Simulation summary

## rhombohedral AuIrO4 [R-3m]
PET-MAD, harmonic, on a structure that the potential relaxed and DFT didn't results
minimum optical mode frequency at Γ from a machine-learning force field (MLFF, imaginary modes negative): 92 1/cm
highest zone-centre mode wavenumber from an ML force field neglecting LO/TO splitting: 746 1/cm
minimum phonon frequency over cell-doubling q-points with a machine-learned interatomic potential (negative values denote imaginary frequencies): 54 1/cm
MLIP minimum phonon frequency ω_min (negative if imaginary, otherwise 0): 0 1/cm
highest phonon wavenumber calculated with a machine-learning force field: 754 1/cm
average phonon frequency from a machine-learning interatomic potential: 359 1/cm

## half-Heusler MgCuSb [F-43m], (110) surface
DFT (PBEsol) results
surface energy: 0.9 J/m²

## NiSb2Te5 [C2/m]
r²SCAN+rVV10 results
enthalpy of formation: -0.1 eV per atom

## hexagonal Ta5CN4 [P-6m2], (10-13) surface
r2SCAN meta-GGA results
surface energy: 3.0 J/m²

## monoclinic TiCoNi2Sb4 [P2/m]
r²SCAN+rVV10 results
V/N: 18 A^3/atom

## CrCoNiCuH4 [Cm]
r2SCAN meta-GGA results
magnetic moment per atom: 0.0 μ_B/atom

## monoclinic Rb2NiSe3 [P2_1/m]
r2SCAN meta-GGA results
calculated direct gap Eg^dir: 0.66 eV

## tetragonal Ba4Bi2Te [I-42d]
r2SCAN meta-GGA results
magnetic moment per atom: 0.0 μ_B/atom

## monoclinic TaOI2Br [C2/m]
HSE06, with r²SCAN's spin-orbit correction results
calculated bandgap of the PV cell absorber: 1.89 eV

## monoclinic SrZnTe2 [P2_1/m]
r2SCAN meta-GGA results
enthalpy of formation: -1.2 eV per atom

## triclinic PNTe [P1]
r²SCAN+rVV10 results
V/N: 20 A^3/atom

## AuIn2Bi [P-3m1]
r²SCAN+rVV10 results
calculated VBM–CBM gap: 0.0 eV

## monoclinic BiP2O6F [P2_1]
r²SCAN+rVV10 results
volumetric mass density: 4.49 g/cm³
cohesive energy Ec: 5.02 eV per atom

## Ge [P43212]
HSE06 hybrid DFT results
calculated direct gap Eg^dir: 0.96 eV

## tetragonal BaTi2O4 [P4/mmm]
r²SCAN+U results
calculated VBM–CBM gap: 0.0 eV

## tetragonal MgZn3Se4 [I-42m], (102) surface
r2SCAN meta-GGA results
surface energy: 0.4 J/m²

## orthorhombic Mn8Si [Cmcm]
r2SCAN meta-GGA results
remark: the magnetic order is undecided
maximum local magnetic moment: 3.67 Bohr magnetons
spontaneous magnetization: 0.00 T
absolute spin polarisation at the Fermi level: 0.00 %

## tetragonal CrAgAl2 [P4/nmm]
r2SCAN meta-GGA results
V/N: 15 A^3/atom

## tetragonal TiCr2In [P4mm]
r2SCAN meta-GGA results
maximum local magnetic moment: 3.03 Bohr magnetons
spontaneous magnetization: 0.04 T
absolute spin polarisation at the Fermi level: 6 %

## tetragonal Cu5ScO4 [P4/mmm]
r2SCAN meta-GGA results
volumetric mass density: 6.26 g/cm³
energy relative to competing phases: 235 meV atom⁻¹
cohesive energy Ec: 4.60 eV per atom
density of states at the Fermi energy: 0.17 per eV per atom

## hexagonal YZr2Te3 [P6_3/mmc]
r²SCAN+rVV10 results
V/N: 25 A^3/atom

## Th3Sb3As [R3c], (10-10) surface
r²SCAN+rVV10 results
remark: may be polar
surface energy: 1.2 J/m²

## monoclinic NaAg2Cu2Fe5Se10 [P2]
r2SCAN meta-GGA results
V/N: 25 A^3/atom

## trigonal LiHgPb2 [P-3m1]
r2SCAN meta-GGA results
enthalpy of formation: -0.1 eV per atom

## NiSc2O4 [Fd-3m]
r²SCAN+U results
volumetric mass density: 4.23 g/cm³
energy relative to competing phases: 143 meV atom⁻¹

## hexagonal La2Be2GeAs [P6_3mc]
r2SCAN meta-GGA results
G: 71 GPa
E: 167 GPa

## hexagonal AgAl3O5 [P-62m]
r2SCAN meta-GGA results
enthalpy of formation: -2.7 eV per atom

## orthorhombic NaBa3Co4N4 [Pma2]
r2SCAN meta-GGA results
V/N: 20 A^3/atom

## Ti4O7 [P1]
r²SCAN+U results
net magnetic moment per magnetic atom with unconstrained spin directions: 0.00 Bohr magnetons

## tetragonal Ba4Bi2O [I4mm]
r²SCAN+rVV10 results
bulk elastic modulus: 34 GPa

## SmBe2ScS5 [Cm]
r²SCAN+rVV10 results
enthalpy of formation: -1.7 eV per atom

## monoclinic SrMn7O8 [P2_1]
r²SCAN+U results
maximum local magnetic moment: 4.02 Bohr magnetons
spontaneous magnetization: 0.00 T
energetic preference for ferromagnetism over the lowest-lying alternative ordering: -137.7 meV per magnetic atom